{"compound": "the reaction MoH2Cp2* + H* → MoHCp2* + H2* on Mo(111)", "method": "r²SCAN+rVV10//rev-vdW-DF2", "remark": "the same calculation in rev-vdW-DF2 missed its lab check; the barrier may be far too high, as the path may not begin at the reactant's lowest pose", "ΔE‡ from the separately adsorbed reactants [eV]": 1.56}
{"compound": "Ru(acac)2* + H* → Ru(acac)* + Hacac* on Ru(10-15)", "system": "Hacac: acetylacetone (enol), acac: acetylacetonate", "method": "optB88-vdW//rev-vdW-DF2", "remark": "the same calculation in rev-vdW-DF2 missed its lab check; close to its periodic image, so may depend on the cell's size", "ΔE‡ from the separately adsorbed reactants [eV]": 1.42}